Mg3Nb2O7F (space group Cm), pair in the far arrangement
functional: DSH
calculated HOMO-LUMO gap: 3.611 eV
net magnetic moment of the simulation cell (spin only): 2 μB
largest atomic spin magnetic moment: 0.454 μB

C40 CrSi2, Bi on the Si site, 1-in-18 replacement
functional: GAM
calculated HOMO-LUMO gap: 0.000 eV

CsAuCdTe2 (space group C2/m), Bi on the Te site, 1-in-12 replacement
functional: PBEsol
calculated HOMO-LUMO gap: 0.000 eV

CuRhSnSe4 (space group Imma), Ti on the Rh site, 1-in-4 replacement
functional: HSE06
calculated HOMO-LUMO gap: 0.490 eV
net magnetic moment of the simulation cell (spin only): 0.997 μB
largest atomic spin magnetic moment: 0.869 μB